* lone titanium adatom on suspended monolayer 1H-WS2 with a tungsten monovacancy: RPBE on r2SCAN+rVV10 geometries (remark: the same calculation in r2SCAN+rVV10 missed its lab check) binding energy (at its deepest site, against the free atom, positive if bound) 11.35 eV, energy relative to an adatom on the pristine sheet (at its deepest site) -9.81 eV
* Au adatom on freestanding 1H-MoS2 (monolayer, ε = 2% biaxial tension) with one S vacancy on each side, nearest to each other: RPBE on r2SCAN+rVV10 geometries (remark: the same calculation in r2SCAN+rVV10 missed its lab check) binding energy (at its deepest site, against the free atom, positive if bound) 2.07 eV, energy relative to an adatom on the pristine sheet (at its deepest site) -1.72 eV
* Al in Fm-3m, Cu-F pair (Cu on Al's site and F off-centre on a vacant Al site), supercell with 108 lattice sites: PBEsol on rescaled r2SCAN geometries (remark: the same calculation in r2SCAN missed its lab check on indium's pairs in Cu and Ag; takes r2SCAN's k-mesh correction, which is too large for this functional; may include binding to the vacancy beside F; may not be converged with the k-mesh) binding energy (of the most stable configuration found, positive if they attract) 0.094 eV
* one Ir atom on free-standing monolayer 1H-NbS2 with two S vacancies, one in each face and as close as they can be: rev-vdW-DF2 (remark: the same calculation in r2SCAN+rVV10 missed its lab check) binding energy (at its deepest site, against the free atom, positive if bound) 8.17 eV, energy relative to the free atom (at the transition state for passing through) -6.64 eV, energy relative to bulk Ir (at its deepest site) -0.46 eV, energy relative to bulk Ir (at the transition state for passing through) 1.08 eV, energy relative to an adatom on the pristine sheet (at its deepest site) -2.25 eV, energy relative to an adatom on the pristine sheet (at the transition state for passing through) -0.72 eV
* single-atom Ag on a free-standing graphene monolayer with a 4-atom vacancy (central C + 3 first neighbours): HSE06+rVV10 on r2SCAN+rVV10 geometries (remark: the same calculation in r2SCAN+rVV10 missed its lab check) binding energy (at its deepest site, against the free atom, positive if bound) 0.94 eV, energy relative to the free atom (at the transition state for passing through) -1.03 eV, energy relative to an adatom on the pristine sheet (at its deepest site) -0.76 eV, energy relative to an adatom on the pristine sheet (at the transition state for passing through) -0.85 eV
* isolated Bi atom on a suspended pristine 1T-SnS2 monolayer: HSE06+rVV10 on r2SCAN+rVV10 geometries (remark: the same calculation in r2SCAN+rVV10 missed its lab check; may not be converged) binding energy (at its deepest site, against the free atom, positive if bound) 1.25 eV, energy relative to the free atom (at the transition state for passing through) 2.56 eV
* isolated Co atom on defective free-standing ML 1H-MoTe2 (one V_Te, upper Te sublayer): r2SCAN+rVV10 (remark: this method missed its lab check) binding energy (at its deepest site, against the free atom, positive if bound) 4.24 eV, energy relative to the free atom (at the transition state for passing through) -1.75 eV, energy relative to bulk Co (at its deepest site) 0.66 eV, energy relative to bulk Co (at the transition state for passing through) 3.15 eV, energy relative to an adatom on the pristine sheet (at its deepest site) -2.22 eV, energy relative to an adatom on the pristine sheet (at the transition state for passing through) 0.27 eV
* lone chromium adatom on suspended monolayer 1H-MoS2 with one oxygen dopant replacing an S atom of the upper face: HSE06+rVV10 on r2SCAN+rVV10 geometries (remark: the same calculation in r2SCAN+rVV10 missed its lab check) binding energy (at its deepest site, against the free atom, positive if bound) 1.48 eV, energy relative to an adatom on the pristine sheet (at its deepest site) -0.26 eV
* lone titanium adatom on suspended monolayer 1H-MoS2 with one oxygen dopant replacing an S atom of the upper face: rev-vdW-DF2 on r2SCAN+rVV10 geometries (remark: the same calculation in r2SCAN+rVV10 missed its lab check; a lower state that displaces an atom of the sheet isn't counted) binding energy (at its deepest site, against the free atom, positive if bound) 3.78 eV, energy relative to an adatom on the pristine sheet (at its deepest site) -1.06 eV
* one W atom on a free-standing h-BN sheet, one layer thick, with a 21.8° grain boundary built from 5-7 dislocation cores with N-N bonds: r2SCAN+rVV10 (remark: this method missed its lab check) binding energy (at its deepest site, against the free atom, positive if bound) 3.06 eV, energy relative to bulk W (at its deepest site) 5.30 eV, energy relative to an adatom on the pristine sheet (at its deepest site) -2.72 eV
* Pd single atom + V_S(top) + V_S(bottom), same column, in free-standing 1H-NbS2 monolayer: RPBE on rev-vdW-DF2 geometries (remark: the same calculation in r2SCAN+rVV10 missed its lab check) binding energy (at its deepest site, against the free atom, positive if bound) 3.55 eV, energy relative to the free atom (at the transition state for passing through) -1.96 eV, energy relative to an adatom on the pristine sheet (at its deepest site) -1.10 eV, energy relative to an adatom on the pristine sheet (at the transition state for passing through) 0.49 eV
* single Ti atom on freestanding monolayer 1H-WSe2 with one W and its six coordinating Se atoms removed: r2SCAN+rVV10 (remark: this method missed its lab check; includes a lasting relaxation of the sheet; the empty opening is metastable) binding energy (at its deepest site, against the free atom, positive if bound) 6.69 eV, energy relative to bulk Ti (at its deepest site) -1.81 eV, energy relative to an adatom on the pristine sheet (at its deepest site) -5.14 eV